Within PW6B95-D3(BJ)//ωB97X-D3(BJ), the gas-phase ligand exchange NbHF4 + SiH4 → NbH2F3 + SiH3F (remark: not checked against measurements) is found to have a ΔH‡ (298 K, singlet path, vs. separated reactants) of 68.1 kJ mol⁻¹. Within HSE, a Si–C defect pair (Si$_{B}$–C$_{B}$) in BN in F-43m (charge +1, spin 1/2, about Cs symmetry, nucleus: B with 4 N at 1.55 to 1.60 Å, 2.57 Å from the atom with the most spin, mean of 2 alike) (remark: this charge is never the stable one; in a test radical the isotropic part was over 25% off the all-electron value) is found to have a ¹¹B isotropic HFCC of 4.79 MHz and an A$_{dip}$(¹¹B) (A∥ = A$_{iso}$ + 2A_dip) of 1.22 MHz. Within r2SCAN with a full core hole, an O atom (neighbours Zn at 1.92 Å (which has 4 O), Zn at 1.98 Å (4 O), In at 2.18 Å (6 O), In at 2.20 Å (6 O)) in amorphous In-Zn-O with In:Zn = 1:5 (no defects, quench #1, broadening = 1 eV, energy calibrated to expt. ZnO peak) (remark: not checked against measurements; a learned potential made the glass) is found to have a peak absorption cross section at the oxygen K edge (1st peak out of 3) of 0.80 Mb, an oxygen K-edge photoabsorption cross section at peak 2 of 3 of 0.79 Mb and an absolute height of the 3rd of 3 oxygen K-edge absorption peaks of 0.87 Mb. the reaction Ru(acac)3* + H* → Ru(acac)2* + Hacac* on Ru(10-11) (Hacac: acetylacetone (enol), acac: acetylacetonate) was studied in harmonic transition-state theory on r2SCAN+rVV10//rev-vdW-DF2 (remark: the same calculation in rev-vdW-DF2 missed its lab check on barriers; close to its periodic image, so may depend on the cell's size; the saddle is only one stage's, and another may be higher; the barrier may be far too high, as the path may not begin at the reactant's lowest pose; DFT didn't follow the whole path), where its 200 °C forward rate constant per site at unit coverages, log10(k/s⁻¹) equals -5.6, its 300 °C forward rate constant per site at unit coverages, log10(k/s⁻¹) equals -2.3, its 400 °C forward rate constant per site at unit coverages, log10(k/s⁻¹) equals 0.0 and its log10(k$_{rev}$/s⁻¹) at 300 °C, per site at unit coverages equals 0.2. Within one-shot HSE06 on r2SCAN+rVV10 orbitals and geometries, an unsupported ultrathin film of rutile-phase TiO$_{2}$ (P42/mnm) consisting of 6 cation planes parallel to (110) (2 × 1 lateral supercell, no passivation, Ta_Ti ×1 and N_O ×1 per 38 Å² cell, dopants in the second cation plane) (remark: the same calculation in r2SCAN+rVV10 missed its lab check) is found to have a segregation energy from the film center, negative if favorable of -0.121 eV per Ta. Within r²SCAN, Na solute in Ni$_{2}$Si in Pnma (Δμ$_{i}$ ≤ 0 and vacancy E$_{f}$ ≥ 0 as the only bounds on the rich limits, no limits from other compounds) (remark: this method missed its lab check) is found to have an equilibrium activation energy Q for diffusion via Ni vacancies in the Ni-rich limit, measured from its lowest-energy site of 3.55 eV and a Q (V_Ni mechanism, equilibrium, Si-rich, from the most stable site) of 1.59 eV. Mo substituting for Zn in MgZnO$_{2}$ in Pmc2$_{1}$ (chemically ordered alloy) was studied in DD-RSH-CAM (remark: less sure for a partly filled d or f shell; the host's gap may be too wide), where its (4+/3+) transition level above the valence band equals 1.18 eV, its (4+/3+) transition level below the conduction band equals 4.56 eV, its (3+/2+) triple donor level above the valence band equals 2.31 eV and its (3+/2+) triple donor level below the conduction band equals 3.42 eV. Within optB88-vdW//rev-vdW-DF2, the decomposition of SiF* to F* and Si* on Si-terminated HfSi(210) (b < c < a) (remark: the same calculation in rev-vdW-DF2 missed its lab check) is found to have an energy barrier for the surface reaction from the adsorbed initial state of 0.17 eV. Mn_i in CDO (SiCOH), CH3/Si = 2/3 (net charge +1, mean of the cells) was studied in r²SCAN (remark: the glass is a bond-switching model), where its Mn Bader charge, initial configuration of migration equals 1.04 e, its total magnetization at the starting point of the migration path equals 5.5 μ_B, its first-neighbor distance of Mn at the starting point of the migration path equals 2.09 angstrom and its host strain energy at the start of the migration path equals 1.84 eV. Within r²SCAN, Al$_{0.67}$Sc$_{0.33}$N (wurtzite, anion-site occupancy: C 4.17%, O 4.17%) (fully relaxed, one Al$_{32}$Sc$_{16}$C$_{2}$N$_{44}$O$_{2}$ SQS, uniform switching through the layered hexagonal (P6_3/mmc) structure) (remark: not checked against measurements) is found to have a switching barrier E$_{b}$ of 97.0 meV per formula unit, an energy of the switched state relative to the initial state, with the dopant sites unchanged of 22.5 meV per formula unit and a ferroelectric polarization P$_{s}$ along c, half of the total reversal 2P_s of 104.9 μC/cm2. Within TASK on r2SCAN geometries, MgZnO2 (Pmc21) with Ga on 12.5% of the Zn sites (2.6×10²¹ cm⁻³) (ordered alloy, periodic array of neutral dopants, at the undoped r2SCAN lattice, no spin-orbit coupling) (remark: not checked against measurements) is found to have a Fermi energy measured from the bottom of the conduction band of 1.480 eV. One N2 molecule in Ga$_{2}$O$_{3}$ glass (at one cell's bottleneck, in a ring of 6 Ga and 6 O atoms, centred 1.16 Å from the nearest atom of the undisturbed glass, closest contact N to O 2.31 Å) was studied in PBE0-D3(BJ) on r2SCAN+rVV10 geometries (remark: not checked against measurements; a learned potential made the glass; bonds of the glass change; for the intact gas, which may also react with the glass; a lower path may be missing), where its permeation energy barrier ΔE$_{perm}$ (top of the easiest pathway through the glass, with the free gas as zero) equals 4.95 eV and its activation energy for diffusion, from the most stable site to the top of the easiest path through the glass equals 3.88 eV. Within GGA-PBEsol, the band of the skeletal bend at N bonded to two C and two Mo (mixed with the rock of CH3 bonded to N; the higher in wavenumber of 2 such; one mode per cell) at the reacting site after the step SiMe3(NMe2) → SiMe3* + NMe2* on clean Mo(110) surface (in-plane cell area of 1.1 nm²) (remark: such values missed their lab check in r2SCAN+rVV10; the product may have lower forms) is found to have a harm. freq. of 496 cm⁻¹. Within HSE, a N–Al defect pair (N$_{O}$–Al$_{Zr}$) in HfZrO$_{4}$ in Pc (polar orthorhombic phase, Hf and Zr in alternate (001) planes, charge +3, spin 1/2, on the O site with 1 Hf and 2 Zr at a mean 2.11 Å, about C1 symmetry, nucleus: Al with 4 O at 1.79 to 1.90 Å, 1 N at 1.94 Å, 1 Hf at 2.92 Å and 1 Zr at 2.92 Å, part of the defect, 1.94 Å from the atom with the most spin) is found to have a ²⁷Al quadrupolar coupling constant of 13.0 MHz, an asymmetry parameter η of 0.75, a Voronoi spin population of the atom of 0.017 electrons, a s-orbital spin population in the atom's PAW sphere of 0.004 electrons, a p contribution to the site's PAW-sphere spin magnetisation of 0.008 electrons and a d-projected spin magnetization within the atom's PAW sphere of 0.005 electrons. Within harmonic transition-state theory on RPBE//rev-vdW-DF2, the reaction SiCl3I* → SiCl3* + I* on Ni/Si-terminated NiSi(010) (axes b < a < c) (remark: the reactant is unbound in this method, so this means little) is found to have a log10(k$_{1}$/s⁻¹), forward step, T = 200 °C of 6.8, a log10(k$_{1}$/s⁻¹), forward step, T = 300 °C of 7.8 and a log10(k$_{1}$/s⁻¹), forward step, T = 400 °C of 8.5. The ligand transfer F* + Si(CH3)4 → CH3* + SiF(CH3)3, which hands CH3 to a top Hf atom (originally bonded to 6 F) on HfF4(-111) (1.78 nm² cell) was studied in transition-state theory on rev-vdW-DF2//r2SCAN+rVV10 (remark: r2SCAN+rVV10 missed its lab check on barriers), where its log10 of the unimolecular rate constant in s⁻¹ at 150 °C, adsorbed state to transition state equals -4.3, its log10 of the unimolecular rate constant in s⁻¹ at 250 °C, adsorbed state to transition state equals -1.1 and its log10 of the unimolecular rate constant in s⁻¹ at 350 °C, adsorbed state to transition state equals 1.0. A C–Bi defect pair (C$_{Si}$–Bi$_{Si}$) in c-Si (lowest-energy configuration for each charge state) was studied in HSE, where its lowest principal value of the elastic dipole tensor for q = +1, E$_{F}$ = E$_{VBM}$ (positive = expansive) equals -5.7 eV, its elastic dipole P$_{mid}$ (intermediate eigenvalue, positive for outward expansion of the crystal), charge +1, E$_{F}$ = VBM equals -5.7 eV and its largest elastic dipole eigenvalue at charge +1, Fermi energy at the valence-band maximum (positive if the lattice expands) equals -3.0 eV. Within DD-r2SCAN, C on O's site next to Sc on Hf's site in HfO2 in Pca21 (in its lowest form at each charge) (remark: not checked against measurements) is found to have a (2+/-) transition level above the valence band of 3.74 eV, a pressure coefficient of ε(+2/-1) − E$_{V}$ of 5 meV/GPa and a pressure derivative of the (+2/-1) level depth below the conduction-band minimum of 6 meV/GPa. gaseous VCl3(NHMe) (name: trichloro(methylamido)vanadium) was studied in CCSD(T)//ωB97X-D3(BJ) (remark: not checked against measurements; a large triples correction; the ion is at best metastable), where its adiabatic ionisation energy equals 8.27 eV. Reacted RuO4 (turned into H2NO4Ru (with NH2 from the slab, on Si)) on amorphous Si$_{2}$N$_{2}$O slab with 1.7 NH$_{2}$/nm², 3.4 OH/nm² and 3.4 NH/nm² on its surface (adsorbed at an areal density of 0.85/nm²) was studied in r2SCAN on r2SCAN+rVV10 geometries (remark: one small patch, and a learned potential made the glass; the surface is metastable, as it has a lower form; other products may be lower), where its ΔE$_{vac}$ relative to the adsorbate-free surface equals 0.52 eV. Within HSE, oxygen interstitial near the heterointerface of an amorphous HfO$_{2}$ film on amorphous InGaZnO$_{4}$ (6.1 Å into the amorphous InGaZnO4 from interface 1, bonded to 1 In + 1 O + 1 Zn at charge 0, bonded to 3 Ga + 1 In at charge -2) (remark: one site in one model; this method missed its lab check) is found to have an isotropic hyperfine coupling constant A$_{iso}$ of the 17O nucleus with the most spin density, charge state -1 of -30.3 MHz. Within optB88-vdW on rev-vdW-DF2 geometries, an ordered monolayer of the phosphonic acid C11H23O3P (R-PO(OH)2 → RPO3H* + ½ H2, R = undec-10-enyl) on bare Rh(111) (3.22 molecules per nm², 1 per cell) (remark: not checked against measurements) is found to have a SAM formation energy per molecule vs the unfunctionalized surface and gas-phase precursor (negative if exothermic) of -2.73 eV. A Ti–Sc defect pair (Ti$_{Si}$–Sc$_{Si}$) in 4H-SiC (4H polytype, charge 0, spin 1/2, on the quasi-cubic site of Si and the quasi-cubic site of Si, about C1 symmetry, nucleus: C with 4 Si at 1.90 to 1.93 Å, 3.19 Å from the atom with the most spin) was studied in r2SCAN on HSE06 geometries, where its Voronoi spin population of the atom equals 0.030 electrons. one Nb_N substitutional defect at 4.3 Å depth under the TiN(100) surface (Nb moves off-site on relaxation) was studied in BEEF-vdW on rescaled rev-vdW-DF2 geometries (remark: the same calculation in rev-vdW-DF2 missed its lab check on pure metals), where its replacement energy of N by Nb, with solid Nb as the Nb source and gaseous NH$_{3}$ minus 3/2 H$_{2}$ as the N reservoir equals 10.34 eV. Within GGA-PBEsol, HfO$_{2}$:Sc (Pca2₁, 6.25% cation-site substitution, 1.56% of O sites vacant for charge balance) ((111) thin film, in-plane biaxial strain +1%, one Hf$_{30}$Sc$_{2}$O$_{63}$ quasirandom supercell, homogeneous ferroelectric switching along the polar/spacer layer-exchange path) (remark: not checked against measurements; another path to the same state is lower) is found to have a switching barrier E$_{b}$ of 87.8 meV per formula unit. Within r2SCAN+rVV10, the etch step *NH2 + *NH → *N + NH3(g) (NH3 forming from NH2 and a neighbouring NH; once the site has reacted with 3 HBr) on bare (10-10) surface of AlN (simulation cell of 0.93 nm²) (remark: not checked against measurements; a better way to the gas may need less) is found to have a desorption energy of the gas-phase product of 1.59 eV. Within rev-vdW-DF2, Ta(NMe2)5 adsorbed on bare θ-TaN(0001), ending in Ta (1.12 intact molecules per nm²) (remark: the same calculation in r2SCAN+rVV10 missed its lab check; the surface is metastable, as it has a lower form; at best metastable, as a reacted form is lower in r2SCAN+rVV10) is found to have an adsorption energy E$_{ads}$ (negative = exothermic) of -1.99 eV. Within r2SCAN+rVV10, H substituting for Te in Mg$_{3}$CdTe$_{4}$ in P-43m (chemically ordered alloy) is found to have a QTAIM charge of the H atom with the defect in the +1 charge state of -0.83 e and a QTAIM charge of the H atom with the defect in the -1 charge state of -0.85 e. substitutional Cl on Si sites at the MoSi$_{2}$(110)/TaN(0001) interface (tetragonal MoSi$_{2}$, N-terminated WC-type TaN) (0.71 nm² of interface per solute atom, surface cell ratio 4:9, relative rotation 0.1°, residual TaN strain 2.8% / 2.5%) was studied in r²SCAN (remark: not checked against measurements; an idealized interface, with no sites tried inside the TaN; the fracture surfaces are metastable; the host has moments that may be an artifact), where its fracture-surface segregation energy of a substitutional solute relative to bulk MoSi$_{2}$, solute on the MoSi$_{2}$ side (negative if bound) equals -7.36 eV. Within GGA-PBEsol, the band of the rock of CH3 bonded to N (mixed with the antisymmetric N-C stretch of CH3 bonded to N; the 3rd highest in wavenumber of 4 such; 5 modes per cell) at the reacting site after the step Hf(NMe2)4 → Hf(NMe2)3* + NMe2* on clean Ir(111) surface (in-plane cell area of 1.0 nm²) (remark: not checked against measurements; the product may have lower forms) is found to have an IR intensity per cell with the field normal to the surface of 0.4 km/mol. zinc blende Al0.67Sc0.33N with Zn on 4.17% of the cation sites and Si on 4.17% of the cation sites (stress-free, one quasi-random Al28Sc16Si2Zn2N48 cell) was studied in HSE06 on r2SCAN+rVV10 geometries (remark: not checked against measurements), where its ΔE relative to wurtzite equals 94.8 meV per formula unit. Within r²SCAN, a Ga atom (bonded to 4 O; 3.96 Å from the defect) at an O vacancy (charge 0; the missing O was bonded to 3 Ga; nearest metals Ga at 1.5 Å, Ga at 1.6 Å, Ga at 2.6 Å, Ga at 3.5 Å and Zn at 3.5 Å) in amorphous phase of In-Ga-Zn-O with 1:4:1 cation stoichiometry (remark: such values missed their lab check; a learned potential made the glass; the sign means little, as η is near 1) is found to have a ⁷¹Ga quadrupolar coupling constant C_Q of -6.7 MHz and an electric field gradient asymmetry parameter of 0.94.